crystal & space group & system & theory & remark & result \\
\hline
monoclinic HfO$_2$ & - & O vacancy, charge +1, spin 1/2, on the O site with 3 Hf at a mean 2.08 Å, about C1 symmetry, nucleus: Hf with 7 O at 2.04 to 2.24 Å, 6.25 Å from the atom with the most spin & DD-PBE0 on HSE06 geometries & - & local spin population from Voronoi analysis 0.004 electrons \\
amorphous Ga-Zn oxide (Ga:Zn = 5:1) & - & O atom (neighbours Ga at 1.82 Å (which has 4 O), Ga at 1.88 Å (3 O), Zn at 2.18 Å (5 O); 2.97 Å from the defect) at an O vacancy holding one H (charge 0; as H on metal; the missing O was bonded to 3 Ga; nearest metals Ga at 1.5 Å, Ga at 1.8 Å, Ga at 2.1 Å, Ga at 3.2 Å and Ga at 3.7 Å) & LAK on r2SCAN geometries & not checked against measurements; a learned potential made the glass; this form is never the stable one in HSE06 & ¹⁷O a$_{iso}$ -65.0 MHz; smallest-magnitude principal component of the oxygen-17 hyperfine interaction -54.4 MHz; intermediate-magnitude principal value of the ¹⁷O hyperfine tensor -54.7 MHz; principal ¹⁷O hyperfine coupling constant of largest magnitude -86.1 MHz \\
Sr-doped polar orthorhombic ZrO$_2$ (Pca2₁) with Sr on 3.12% of cation sites and charge-compensating vacancies on 1.56% of O sites & - & polar-phase (001) in-plane lattice, ε$_∥$ = +1%, this phase in its lowest-energy epitaxial orientation, single quasirandom Zr$_{31}$SrO$_{63}$ supercell & DFT-r2SCAN & not checked against measurements & ΔE relative to the polar Pca2_1 film -5.3 meV per formula unit \\
gas-phase dissociation MgMe2 → MgMe + CH3 & - & - & B2GP-PLYP-D3(BJ)//ωB97X-D3(BJ) & not checked against measurements & D_0 2.64 eV \\
free-standing θ-Al$_2$O$_3$(001) slab (C2/m) with 4 cation layers & - & bare slab, Miller indices for a 11.8 × 2.9 × 5.6 Å cell & one-shot HSE06 on r2SCAN+rVV10 orbitals and geometries & not checked against measurements; it may have no barrier to the lower form; only metastable; the k-mesh can miss a band edge & depth of the bulk conduction band minimum below the mean vacuum level of the two faces 1.96 eV \\
monolayer SnS in the SnS-type structure & - & polar input structure, geometry optimized & r2SCAN+rVV10 & not checked against measurements & lattice constant along the armchair (AC) axis 4.336 angstrom; a$_{zigzag}$ 3.965 angstrom; thickness measured from the bottom atomic plane to the top atomic plane 2.97 angstrom; in-plane polar displacement of the cations along the armchair (AC) direction 0.427 angstrom; 2D electric polarization in the plane of the sheet 343 pC/m; effective charge from the dipole moment per metal atom divided by its polar displacement 4.3 e \\
clean Si(001)-2×1 & - & reaction Si3H8(g) → SiH(SiH3)2* + H* (dissociative adsorption) at neighbouring atoms of two dimers in one row (bare Ge and bare Ge), 2.36 nm² cell & transition-state theory on rev-vdW-DF2//r2SCAN+rVV10 & r2SCAN+rVV10 missed its lab check on barriers; a state with two lone dangling bonds may have a lower, spin-polarized form & decadic logarithm of the rate per available site in 1/s, from the gas phase over the barrier, at 1 Torr and 400 °C 1.5; decadic logarithm of the rate per available site in 1/s, from the gas phase over the barrier, at 1 Torr and 600 °C 1.3; decadic logarithm of the rate per available site in 1/s, from the gas phase over the barrier, at 1 Torr and 800 °C 1.3; decadic logarithm of the rate per available site in 1/s, from the gas phase over the barrier, at 1 Torr and 1000 °C 1.3; log10 k (s⁻¹) for barrier crossing from the adsorbed state, 400 °C 8.9; log10 k (s⁻¹) for barrier crossing from the adsorbed state, 600 °C 9.7 \\
low-density a-InGaZnO$_4$ model with ρ = 5.24 g·cm⁻³ & - & In atom (bonded to 5 O; 2.67 Å from the defect) at interstitial H (charge -1; as a hydroxyl; nearest metals Zn at 2.4 Å, In at 2.7 Å, Zn at 2.8 Å, In at 2.9 Å and In at 2.9 Å) & HSE06 on r2SCAN geometries & such values missed their lab check, which had only other elements; a learned potential made the glass; it may ionize in a larger cell; metals trap two of the electrons, and in HSE06 such forms are almost never as stable as charge +1 & quadrupole coupling constant C_Q of ¹¹⁵In -129 MHz \\
amorphous TiO$_2$ slab with a surface OH density of 4.1 nm⁻² bearing the O-Ru(CO)$_3$(tmm·H)* species from addition of Ru(tmm)(CO)$_3$ to O-H* & - & reaction Ru(CO)3(tmm·H)* + H2 → RuH(CO)3(tmm·H)* + H* (with that H on an atom that held the fragment, and then RuC7H8O3 leaves to the gas), 1.46 nm² supercell, gas pressure 10 Pa & transition-state theory on rev-vdW-DF2//r2SCAN+rVV10 & not checked against measurements; a lower path may exist; one patch of a glass that a learned potential made & Arrhenius activation energy E$_a$ with the adsorbed state as initial state, T = 250 °C 1.20 eV; log10 of the forward rate constant from the adsorbed state (s⁻¹) at 250 °C 0.6; decadic logarithm of the reverse reaction rate constant, k in s⁻¹, at 250 °C 0.3; lg of the reactive collision probability at the surface at 250 °C -13.7 \\
reaction CF$_3$CHFCHF$_2$(g) → CHF$_2$CFCF$_3$(g) + H(g) & - & parent molecule: 1,1,1,2,3,3-hexafluoropropane & B2GP-PLYP-D3(BJ)//ωB97X-D3(BJ) & not checked against measurements & D_0 4.23 eV \\
Si–H bond-breaking reaction of the model silicon cluster SiH(SiH$_3$)$_2$-H with HF$_2$⁻ in water & - & associative pathway, 6 additional explicit waters, etchant concentration 1 mol/L & ωB97M-V/SMD//B3LYP-D4 & this method missed its lab check & Gibbs free energy barrier at 25 °C (largest rise from the reactants or any preceding minimum) 84.9 kJ mol⁻¹; log10 k (Eyring, per bond, k in s⁻¹, 25 °C, 1 M etchant) -2.1; log10 of the bimolecular Eyring rate constant per bond (L mol⁻¹ s⁻¹, 25 °C, dilute limit) -2.1 \\
splitting of Ge(OH)F$_2$-OGe(OH)$_3$ (GeO$_2$ model cluster) at the Ge–O bond by H$_2$O$_2$ (its O–O bond remaining unbroken) under aqueous conditions & - & associative pathway, 3 additional explicit waters, etchant concentration 1 mol/L & r2SCAN-D4/SMD//B3LYP-D4 & this method missed its lab check & relative free energy ΔG of the adduct INT3 at 25 °C with the separated reactants as reference -3.7 kJ mol⁻¹; ΔG(isolated reactants → H-transfer TS4) at 25 °C -0.8 kJ mol⁻¹; ΔG(INT4) vs. separated reactants (adduct, 25 °C) 0.9 kJ mol⁻¹; Gibbs energy at 25 °C of the fifth transition state, in which the germanium–oxygen bond breaks, measured from the separate reactants 11.5 kJ mol⁻¹; Gibbs free energy change from the separated reactants to the product complex at 25 °C 0.2 kJ mol⁻¹ \\
TaN & P-6m2 & O trapped at a vacancy of N, O next to 6 Ta and 8 N, including the vacancy's formation, O taken from O2 gas, removed N referred to the pure element & r2SCAN+rVV10 on rescaled r2SCAN geometries & not checked against measurements & solution energy E$_{sol}$ excluding zero-point energy -0.67 eV; impurity solution energy after r2SCAN zero-point correction -0.64 eV \\
a-In-Zn-O (cation ratio In:Zn = 1:1) & - & Zn atom (bonded to 5 O at 1.93 to 2.41 Å), quenched, defect-free, sample ID 1 & LAK on r2SCAN geometries & such values missed their lab check; a learned potential made the glass & zinc-67 quadrupolar coupling C_Q 22.2 MHz \\
oxygen adatom on CH$_2$CHCH$_2$-precovered molybdenum (110) (2.7 × 10¹⁴ CH$_2$CHCH$_2$ per cm²) & - & surface cell area 1.12 nm² & rev-vdW-DF2 & this method missed its lab check on clean surfaces & formation energy relative to H$_2$O(g) and H$_2$(g) -1.85 eV; change in adsorbate binding energy from the clean surface (positive = weakened, negative = strengthened) -0.02 eV \\
amorphous In-Ga-Zn-O (In:Ga:Zn = 4:1:1) & - & O atom (bonded to 2 In and 1 Zn; 3.02 Å from the defect) at interstitial H (charge -1; as H on metal; nearest metals In at 1.8 Å, Zn at 2.1 Å, In at 2.6 Å, Zn at 2.8 Å and In at 3.0 Å) & HSE06 on r2SCAN geometries & such values missed their lab check; a learned potential made the glass; usually not the lowest form at this charge & C_Q (e²qQ/h) of ¹⁷O 5.59 MHz \\